Computed values

Formula  Symmetry  System  Method  Result
CH3Cl3Sn  Pnma  strained +2.4% in shear between [001] and [010]  r2SCAN+D3(BJ)  mean nearest-neighbour distance 1.685 Å; distance from tin to the closest atom in its first coordination shell 2.116 Å; largest Sn–ligand distance in the first coordination shell 2.660 Å
B4SbAsP2  Pm  +4.5% shear strain between [010] and [001]  HSE  mean nearest-neighbour distance 1.999 Å; distance from phosphorus to the closest atom in its first coordination shell 1.917 Å; largest P–ligand distance in the first coordination shell 2.027 Å
Cd6 Ni1  R-3m  lattice parameters set to NiAg6 values  r²SCAN  mean nearest-neighbour distance 2.666 Å; mean first-shell distance at the Cd site 2.918 Å
Hg7Ag2  P-31m  on the lattice of Au7Ag2  r²SCAN  mean nearest-neighbour distance 2.871 Å; average distance from the Hg site to its 12 nearest neighbors 2.917 Å
SnSe2 (tin(IV) selenide)  R-3m  lattice parameters set to SnS2 values  r2SCAN+D3(BJ)  mean nearest-neighbour distance 2.656 Å; average distance from the Se site to its 3 nearest neighbors 2.656 Å
Sc4CAs2  I4/mmm  on the lattice of Sc4CSb2  r²SCAN  mean nearest-neighbour distance 2.478 Å; average distance from the As site to its 9 nearest neighbors 3.088 Å
Hg5 S2 Te4 Zn1  P3m1  lattice parameters set to Cd5ZnS2Te4 values  GGA-PBEsol  mean nearest-neighbour distance 2.614 Å; average distance from the Hg site to its 4 nearest neighbors 2.715 Å
Hf1 Lu1 N2  R-3m  lattice parameters set to YHfN2 values  GGA-PBEsol  mean nearest-neighbour distance 2.300 Å; average distance from the Lu site to its 6 nearest neighbors 2.379 Å
S10 Sn3 V2  C2/m  lattice parameters set to V2Sn3Se10 values  r2SCAN+D3(BJ)  mean nearest-neighbour distance 2.442 Å; average distance from the S site to its 3 nearest neighbors 2.545 Å
C2 Cd1 Ga1 Nb4  P-6m2  lattice parameters set to Nb4InGaC2 values  r²SCAN  mean nearest-neighbour distance 2.366 Å; average distance from the Cd site to its 12 nearest neighbors 3.112 Å
Ag3 Au4 Pd1  I4/mmm  +2.4% equibiaxial strain in (001), other strain components zero  r²SCAN  mean nearest-neighbour distance 2.909 Å; distance from gold to the closest atom in its first coordination shell 2.898 Å; largest Au–ligand distance in the first coordination shell 2.961 Å
B19 NbPt  -  strained +4.5% in shear between [001] and [100]  r²SCAN  mean nearest-neighbour distance 2.781 Å; distance from platinum to the closest atom in its first coordination shell 2.781 Å; largest Pt–ligand distance in the first coordination shell 2.958 Å
Co5 Mo4 V1  P4/mmm  lattice parameters set to Nb4VCo5 values  GGA-PBEsol  mean nearest-neighbour distance 2.563 Å; average distance from the Mo site to its 12 nearest neighbors 2.686 Å
WGe4C5  R3m  on the lattice of WSi4C5  r²SCAN  mean nearest-neighbour distance 1.906 Å; average distance from the Ge site to its 4 nearest neighbors 1.900 Å
Nb3 W3 Zr2  Immm  strained +1.2% in shear between [100] and [001]  r²SCAN  mean nearest-neighbour distance 2.739 Å; distance from tungsten to the closest atom in its first coordination shell 2.713 Å; largest W–ligand distance in the first coordination shell 3.537 Å
ordered W0.5Mo0.5O3  -  sheet, +0.8% equibiaxial in-plane strain  HSE  mean nearest-neighbour distance 1.763 Å; thickness excluding van der Waals radii 6.248 Å; distance from tungsten to the closest atom in its first coordination shell 1.681 Å; largest W–ligand distance in the first coordination shell 2.075 Å